First-principles data

| Formula | Space group | System | Method | Remark | Result |
|---|---|---|---|---|---|
| β-Si$_3$N$_4$ | P6$_3$/m | interstitial iron (Fe$_{\mathrm{i}}$), charge +2, spin 2, about Ci symmetry, nucleus: Si with 4 N at 1.72 to 1.78 Å, 3.47 Å from the atom with the most spin, mean of 2 alike, the 2nd highest in isotropic coupling's size of 3 such | r²SCAN on HSE06 geometries | the isotropic part lacks core polarization | isotropic hyperfine interaction with the ²⁹Si nucleus -0.34 MHz; b(²⁹Si) (A∥ = a + 2b) -0.35 MHz |
| zinc-blende GeSi | F-43m | Ru on Si's site, ordered model, neutral, 1e20 defects/cm³ | r²SCAN + T-matrix and Boltzmann transport | this method missed its lab check; the real, disordered material conducts heat much less well | average phonon-defect scattering rate at 0.5 THz due to force-constant changes only 0.0032 ns⁻¹; average phonon-defect scattering rate at 1 THz due to force-constant changes only 0.051 ns⁻¹; average phonon-defect scattering rate at 1.5 THz due to force-constant changes only 0.28 ns⁻¹; average phonon-defect scattering rate at 2 THz due to force-constant changes only 1.2 ns⁻¹; average phonon-defect scattering rate at 3 THz due to force-constant changes only 46 ns⁻¹; average phonon-defect scattering rate at 4 THz due to force-constant changes only 43 ns⁻¹ |
| Al-doped rutile TiO$_2$ with 2 Al replacing Ti and 1 O vacancy per 16 formula units | - | lowest arrangement found, (101) film strained 50% of the way to the lattice of MoO2, space group P1, the ideal rutile cell's axes, single domain at 0 K and fixed strain | LDA | the same calculation in r2SCAN+rVV10 missed its lab check; the rutile cell can't hold a distortion that may lower it; for one orientation of the dopants; seems to include a switch that may be irreversible; the cell is polar, so this may be a frozen ferroelectric's response; r2SCAN+rVV10 missed a lab check of how strain shifts anatase's soft mode; undoped rutile TiO2 comes out much too soft | field-induced polarization perpendicular to the film at 1 MV/cm, for the softer field polarity 26.22 μC/cm²; ESD (1 MV/cm, field normal to film, softer sense) 4.95 J/cm³ |
| interstitial O in non-crystalline In-Ga oxide of metal ratio In:Ga = 1:5 | - | at a site where it rests at charge 0 as a peroxide ion, with O bonded to Ga at 1.95 Å, Ga at 1.98 Å, and O bonded to Ga at 1.92 Å, In at 2.58 Å, Fermi level at the conduction band minimum, against ½O2 | DD-PBE0 | a learned potential made the glass; not checked against measurements, and a related check on crystals missed; a single hole may be bound too weakly; one site in one model | formation energy of the defect in the -1 charge state -0.70 eV |